DFT results

Ac1 Cl2 H1 [P63/mmc] | hybrid DFT (HSE06) | calculated least direct gap 6.06 eV
YSi [Pnma] | DFT (r2SCAN) | density 4.48 g/cm³ | energy above competing phases -78 meV/atom | cohesive energy 5.30 eV/atom | states at Fermi level 0.45 per eV per atom [experiment: YSi (BCr type, Cmcm): density = 4.54 g/cm³]
Mn2 N1 O1 [Cm] | r2SCAN+rVV10 | net magnetic moment 0.00 μB per atom
rhombohedral strontium uranate | DFT (r2SCAN) | calculated least direct gap 2.62 eV
Co1 Cs1 S6 Sn2 [P-31m] | DFT-PBE | volume 30.1 Å³ per atom
Ba1 Hg1 Se2 [Amm2], gap: HSE06, wavelength: 589, thickness: 500 | an independent-particle absorption spectrum (r2SCAN+rVV10, shifted to HSE06's gap) | calculated height of the onset of absorption above the band gap 0.11 eV | spread of the onset of absorption between polarisations 0.11 eV | absorption coefficient at 589 nm 7.54 per μm | limiting solar efficiency of a film 500 nm thick 20.0 % | refractive index at 589 nm 3.43 | birefringence at 589 nm 0.698
F6 La1 Rb3 [P42/mcm] | hybrid DFT (HSE06) | calculated band gap 7.02 eV
RbCuCl3 (rubidium copper trichloride) [Pnma] | DFT (r2SCAN) | calculated least direct gap 0.17 eV
Ga1 Ge2 La2 [Cmcm] | DFT (LDA) | formation energy -0.81 eV per atom
Cs2 F6 Pb1 [P-3m1] | r2SCAN+rVV10 | energy of hydrolysis to HF -0.32 eV per H₂O
Co1 Ga5 Pu1 [P4/mmm] | DFT (r2SCAN) | net magnetic moment 0.00 μB per atom
Sb2 Sr2 Zn1 [Pmma] | r2SCAN+rVV10 | density 5.09 g/cm³ | energy above competing phases 40 meV/atom | cohesive energy 3.21 eV/atom | states at Fermi level 0.10 per eV per atom
thortveitite-type manganese pyrophosphate | r2SCAN+rVV10 | density 3.78 g/cm³ | cohesive energy 5.47 eV/atom [experiment: density = 3.7 g/cm³]
I1 La5 Tl3 [P63/mcm] | DFT-PBE | net magnetic moment 0.00 μB per atom
I4 Tl2 V1 [Pbam] | DFT-PBE | formation energy -0.56 eV per atom
Mg1 Pd1 [P4/mmm] | DFT-PBE | bulk modulus 94 GPa
Bi2 Cd1 O6 [P-31m] | hybrid DFT (HSE06) | calculated least direct gap 1.61 eV
chalcopyrite AgGaS2 [I-42d] | hybrid DFT (HSE06) | calculated least direct gap 2.28 eV [experiment: band gap = 2.62 eV (298 K)]
CsAuO2 [Cmcm] | DFT (r2SCAN) | volume 24.7 Å³ per atom
B1 Rh1 Zr1 [P63/mmc] | DFT (r2SCAN) | net magnetic moment 0.00 μB per atom
Na2S (sodium sulfide) [P63/mmc] | hybrid DFT (HSE06) | calculated least direct gap 2.74 eV | density 2.13 g/cm³ | energy above competing phases 106 meV/atom [experiment: Na2S (Fm-3m): density = 1.86 g/cm³ (298 K)]
MnTiO4 [Pmn21] | DFT (r2SCAN) | volume 9.8 Å³ per atom
LuAuSi [P-6m2] | DFT (r2SCAN) | shear modulus 71 GPa | Young's modulus 176 GPa
beta-CrPO4 [Cmcm] | DFT-PBE | formation energy -2.07 eV per atom